DFT results

* triclinic Li4MoO5 (space group P-1): r2SCAN meta-GGA bulk modulus B0 87 GPa
* rhombohedral BeB2O4 (space group R-3): r2SCAN meta-GGA bulk modulus B0 267 GPa